At the r2SCAN level, Sc5Sb4Te (I4/m, No. 87) shows a single-crystal elastic constant C33 of 163.4 GPa, a single-crystal elastic constant C44 of 31.11 GPa, a Poisson's ratio ν_H in the Hill approximation of 0.245, a speed of sound (longitudinal, polycrystalline) of 4.822 km s⁻¹, a shear sound speed (polycrystalline) of 2.804 km s⁻¹ and a Debye temperature from elastic constants of 314.9 K.

According to rMS-RPBEl, Co7Fe (Pmmm, No. 47) has a calculated VBM–CBM gap of 0.00 eV.